Q: What does DFT-PBE give for ScRbBrCl₂ (space group Cmcm, #63)?
A: The formation energy per atom is -1.88 eV/atom.

Q: What does DFT (r2SCAN) give for Sn₂AgNa₃O₆ (space group C2/m, #12)?
A: The formation energy per atom is -1.66 eV/atom.

Task: estimate the DFT (r2SCAN) result for K₂BeC₂N₄ (space group I4̄, #82).
Answer: formation energy per atom -0.60 eV/atom

Task: estimate the DFT (r2SCAN) result for CaPdIn4 (space group Pmma).
Answer: formation energy per atom -0.48 eV/atom

Q: What does PBE0 give for AlScCO (space group R3̄m, #166)?
A: The formation energy per atom is -1.85 eV/atom.

Q: What does r²SCAN+rVV10 give for HgAlS2 (space group C2/m)?
A: The formation energy per atom is -0.83 eV/atom.

Task: estimate the DFT (r2SCAN) result for PtNaH (space group P4/mmm, #123).
Answer: formation energy per atom -0.19 eV/atom

Task: estimate the DFT (r2SCAN) result for TiKF₅ (space group C2/c, #15).
Answer: formation energy per atom -3.56 eV/atom